{"compound": "delafossite RhAgO₂", "space_group": "R-3m", "method": "r²SCAN", "energy above hull [meV/atom]": 0.0, "cohesive energy [eV/atom]": 4.22, "density [g/cm³]": 7.91}
{"compound": "Pt₂Pd₅Zr", "space_group": "Pbam", "method": "r²SCAN", "width of hyperbolic range [eV]": 0.00, "mean interband ε2 from 800 to 2500 nm": 57}
{"compound": "Pt₆Ba₂SiAs", "space_group": "R-3m", "method": "r²SCAN", "mean Bader basin volume (Ba) [Å³]": 24.8, "mean Bader basin volume (Pt) [Å³]": 23.0, "mean Bader basin volume (Si) [Å³]": 10.1, "mean Bader basin volume (As) [Å³]": 15.4}
{"compound": "KAsH", "space_group": "C2/m", "method": "r²SCAN", "electron mass (at 30° from the normal to the ab plane) [m_e]": 0.29, "electron mass (along b) [m_e]": 0.52, "electron mass (at 9° from [10−1]) [m_e]": 0.74}
{"compound": "MnCr₂C₂", "space_group": "Cmcm", "method": "r²SCAN", "mean Bader charge (Cr) [e]": 1.02, "mean Bader charge (Mn) [e]": 0.93, "mean Bader charge (C) [e]": -1.49}
{"compound": "PaY₂Tl₂S₆", "space_group": "C2/m", "method": "r2SCAN+rVV10", "energy above hull [meV/atom]": 38, "cohesive energy [eV/atom]": 5.27, "density [g/cm³]": 5.39, "formation energy with spin-orbit coupling [eV/atom]": -1.722}
{"compound": "Zr₃LaBa₄O₁₂", "space_group": "Im-3m", "method": "r²SCAN", "states at the Fermi level [per eV per atom]": 0.23}
{"compound": "AgCu₂SrSb₂", "space_group": "P-3m1", "method": "r²SCAN", "states at Fermi level with spin-orbit coupling [per eV per atom]": 0.47}